First-principles data

When Co$_{2}$Pd$_{3}$Fe$_{4}$ (space group C2/m, no. 12) is calculated with PET-OMat-S (machine-learned potential), the bulk modulus B is 139 GPa. When Hf$_{2}$PtSi$_{2}$ (space group C2/m, no. 12) is calculated with SOGGA11, the mean atomic volume is 17.4 Å³/atom.